Calculated properties

formula	functional	remark	result
BaMg<sub>2</sub>Sb<sub>2</sub>(0001) [P-3m1] on GeTe(100) [Fm-3m], fit 3	r2SCAN+rVV10 with HSE06 band edges	-	valence offset (film less substrate) -0.564 eV; conduction offset (film less substrate) 0.321 eV
HfGe<sub>2</sub>(010) [Cmcm]/SrH<sub>2</sub>(100) [Pnma]	r2SCAN+rVV10	-	shortest distance across 1.98 Å; interface dipole 0.928 eV
MoP(0001) [P-6m2]/CaNb<sub>2</sub>O<sub>6</sub>(100) [Pbcn]	r2SCAN+rVV10	this method failed a lab check: work of separation	work of separation 1.30 J/m²
Sc<sub>2</sub>O<sub>2</sub>S(0001) [P6<sub>3</sub>/mmc]/Mg<sub>3</sub>Nb<sub>6</sub>O<sub>11</sub>(0001) [P-3m1]	r2SCAN+rVV10	-	work of separation 0.994 J/m²; shortest distance across 1.88 Å; interface dipole -0.341 eV